Calculated properties

At the DD-PBE0 on HSE06 geometries level, interstitial Hf in diamond cubic silicon (charge 0, spin 1, about C3v symmetry, nucleus: Si with 4 Si at 2.34 to 2.46 Å and 1 Hf at 2.77 Å, 2.77 Å from the atom with the most spin, mean of 3 alike) (remark: the ground state is unsure; sensitive to the k-mesh; the isotropic part lacks core polarization) shows a ²⁹Si a_iso of -1.21 MHz and a silicon-29 dipolar hyperfine coupling constant (A∥ − A_iso)/2 of -5.40 MHz.